crystal	space group	functional	result	lab value
RaCu2TiS4	P3121	r2SCAN+rVV10	density 4.94 g/cm³; energy above competing phases 83 meV/atom; cohesive energy 4.68 eV/atom	-
Mn7Ni17Sn8	Fm-3m	r2SCAN	density 8.95 g/cm³; energy above competing phases 34 meV/atom; cohesive energy 4.21 eV/atom; states at Fermi level 0.63 per eV per atom	-
Ti6O	P-31c	r2SCAN	density 4.73 g/cm³; energy above competing phases -12 meV/atom; cohesive energy 5.31 eV/atom; states at Fermi level 0.53 per eV per atom	-
ordered OsGe0.25Si1.75	Cc	r2SCAN	density 9.94 g/cm³; energy above competing phases 27 meV/atom; cohesive energy 6.12 eV/atom	-
NaSnP	P6_3mc	r2SCAN	density 3.74 g/cm³; energy above competing phases -45 meV/atom; cohesive energy 2.97 eV/atom	-
Be3Si3B2As8	P-4	r2SCAN+rVV10	density 4.36 g/cm³; energy above competing phases 71 meV/atom; cohesive energy 4.13 eV/atom	-
Fe9Al2B9	Cmcm	r2SCAN	density 6.34 g/cm³; energy above competing phases 7 meV/atom; cohesive energy 5.53 eV/atom	-
La2ThScNi4	Pm	r2SCAN	density 8.04 g/cm³; energy above competing phases 41 meV/atom; cohesive energy 4.88 eV/atom; states at Fermi level 0.66 per eV per atom	-
CrRuCl6	R3	r2SCAN+U+rVV10	density 3.43 g/cm³; energy above competing phases 10 meV/atom	-
Ni8MnO9	P-31m	r2SCAN+U	density 6.61 g/cm³; energy above competing phases 6 meV/atom	-
Li2Ni3O2F4	C2/m	r2SCAN+U	density 4.60 g/cm³; energy above competing phases 62 meV/atom	-
m-lanthanum niobate	-	r2SCAN	density 5.85 g/cm³; energy above competing phases -84 meV/atom; cohesive energy 7.05 eV/atom	density = 5.906 g/cm³ (monoclinic, powder, X-ray density, XRD unit cell)